* Cu$_{2}$FeAl intermetallic (#225): PET-OMat-S (machine-learned potential) (remark: not the ground state) atomic volume 13 Å^3/atom
* RuPt3Al4 (P4/mmm): TM atomic volume 14 Å^3/atom
* Ag$_{2}$HgSiSSe$_{3}$ (#8): MACE-MPA-0 (machine-learned potential) atomic volume 26 Å^3/atom
* RuCuAl4 (P4/mmm): DFT-PBEsol atomic volume 16 Å^3/atom
* TiNb$_{11}$ intermetallic (#65), -1% uniaxial strain parallel to [100]: DFT-PBEsol atomic volume 17 Å^3/atom
* NbPt$_{2}$Se$_{4}$Te$_{2}$ (#8), -1% uniaxial strain parallel to [010]: rev-vdW-DF2 atomic volume 23 Å^3/atom
* SrHOF (#186): DFT-PBEsol atomic volume 13 Å^3/atom
* TaP (I41md), +0.8% uniaxial strain along [110]: PET-OMAD-S (machine-learned potential) atomic volume 16 Å^3/atom